Computed values

According to HSE06, As2OSeS (space group P1, triclinic) has a mean distance to the closest neighbouring atom of 2.106 Å.
According to BEEF-vdW, La2Ru3Pt (space group R-3m, rhombohedral) has a heat of formation of -0.44 eV/atom.
According to PBEsol, LaY2NC2 (space group P-3m1, trigonal) has a lowest Γ-point phonon frequency excluding acoustic modes (imaginary reported as negative) of 106.7 cm-1.
At the r2SCAN level, Pb3WO6 (space group C2/m) shows a heat of formation of -1.68 eV/atom.
According to r2SCAN, Ge2SiN4 (space group Imma, orthorhombic) has a unit cell dimension a of 5.679 Å, a b lattice parameter of 5.707 Å, a c of 8.055 Å, a density of 5.837 g/cc, a mean distance to the closest neighbouring atom of 1.892 Å and a smallest first-neighbour distance of silicon of 1.889 Å.
According to MS0, ScZr3Ge2 (space group P-4m2, tetragonal) has a heat of formation of -0.67 eV/atom.
According to HSEsol, Hf2Cl4IBr3 (space group P1, triclinic) has a calculated band gap E_g of 3.87 eV.
According to PBEsol, Bi2Sb4O8S (space group P-1, triclinic) has a lowest Γ-point phonon frequency excluding acoustic modes (imaginary reported as negative) of 58.16 cm-1.
According to PBEsol, double perovskite LiLa2NbO6 has a Hill shear modulus of 55.18 GPa, a Hill-averaged Young's modulus of 140.5 GPa, a ν_H of 0.273, a polycrystalline longitudinal sound velocity of 5.333 km s⁻¹ and a transverse wave speed c_T in a polycrystalline solid of 2.980 km s⁻¹.
According to r2SCAN, LiIrSe2 (space group R-3m, rhombohedral) (remark: doubtful: two programs disagree under PBEsol) has a static dielectric constant of 38.8.
At the DD-RSH-CAM level, Ag3TaSSe3 (space group R3m, rhombohedral) (-2.25% biaxial strain in the (0001) plane) shows a calculated band gap E_g of 3.17 eV.
At the HSE06 level, Sc3S4 (space group I4/mmm, tetragonal) shows a lowest Γ-point phonon frequency excluding acoustic modes (imaginary reported as negative) of 144.6 cm-1.
According to HSE06, baddeleyite-type TiO2 (space group P21/c) (+4.5% shear strain between [100] and [010]) has a calculated band gap E_g of 3.84 eV. In the lab, unstrained TiO2 (phase not stated) shows a band gap of 3.15 eV (approximate).
At the PET-OMat-S (machine-learned potential) level, VRh7 (space group Fm-3m, cubic) shows a heat of formation of -0.18 eV/atom.
According to GAM, Mg3Y2O6 (space group R3m) (remark: doubtful) has an electron band mass of 0.51 m0.
According to PET-OMAD-S (machine-learned potential), ZnIn4N4S (space group R3m) (-1% biaxial strain in the (0001) plane) has an energy relative to the unstrained structure of 2.424 meV per atom and a mean biaxial stress (tension positive) of -2.427 GPa.
According to PET-OMat-S (machine-learned potential), Mg2Zn3SSe4 (space group R3m, rhombohedral) (remark: without LO-TO splitting) has an ω_max(Γ) of 337 cm-1.
At the HSE06 level, NiIn2 (space group P4/mmm) shows a calculated band gap E_g of 0.00 eV.
According to PET-OMAD-S (machine-learned potential), HfNi5 (space group Cmmm) (+3% biaxial strain in the (100) plane) (remark: without LO-TO splitting) has an ω_max(Γ) of 253 cm-1.
According to r2SCAN, Al2B3N5 (space group I-4m2, tetragonal) has a static dielectric constant of 9.2.
According to optB86b-vdW, BaSrBr2I2 (space group Imma) (remark: doubtful: it includes the strain energy of another functional's geometry) has a heat of formation of -2.33 eV/atom.
According to r2SCAN+D3(BJ), NaScBi2O6 (space group R3, rhombohedral) (+1.5% biaxial strain in the (0001) plane) (remark: doubtful) has an average high-frequency dielectric constant of 6.023 and a directionally averaged long-wavelength refractive index of 2.454.
At the MACE-MPA-0 (machine-learned potential) level, MgCdO2 (space group R3m, rhombohedral) (at 2 GPa) shows a volume of 14.2 A^3/atom.
At the HISS level, Rb2GaH5 (space group I4mm, tetragonal) shows an electron band mass of 0.77 m0.